formula, system, theory, remark, result
OH-terminated amorphous SiO2 (4.1 OH nm⁻²), "band of the bend of OH bonded to Hf and Si (one mode per cell) at the reacting site before the step O-H* + O-HfCl3* → (O)2HfCl2* + HCl (earlier: HfCl4 binds at O-H and loses Cl as HCl), A_cell = 1.5 nm²", PBEsol, "not checked against measurements; one small patch, and a learned potential made the glass; rough, from few k-points", "infrared intensity (per cell, summed over both in-plane directions) 92 km/mol"
Si(110) slab with H atoms on the remaining surface sites, "band of the Ge-H stretch of GeH bonded to three Si (one mode per cell) at the reacting site before the step Cl* + H* → HCl(g) (at two bonded surface atoms (Si-Cl and Ge-H)), A_cell = 1.3 nm²", rev-vdW-DF2, not checked against measurements, "infrared intensity (per cell, field normal to the surface) 11 km/mol"
(0001)-oriented β-Si3N4 with 6.0 NH2 and 6.0 NH surface species per nm², "band of the bend of NH bonded to two Si (mixed with the umbrella of CH3 bonded to Si; one mode per cell) at the reacting site after the step N-H* + SiMe3(NMe2) → N-SiMe2(NMe2)* + CH4, A_cell = 1.5 nm²", rev-vdW-DF2, not checked against measurements; the product may have lower forms, "infrared intensity (per cell, field normal to the surface) 75 km/mol"